Calculated properties

formula; symmetry; case; functional; remark; result
MoSTe; P63mc; -; PBE+D3(BJ); -; calculated energy band gap 0.37 eV
Si2CGe; P3m1; (11-20) surface, 3.5 Å film; optB88-vdW; doubtful: it includes the strain energy of another functional's geometry; surface formation energy 0.43 J/m^2
HfZr2S2Se2Te2; C2; -; rVV10; -; N(E) within ~0.4 eV of E_F 0.160 states/eV per atom
ferroelectric orthorhombic HfO₂(100); -; thickness t = 10.5 Å; PBE; -; ionization potential 7.03 eV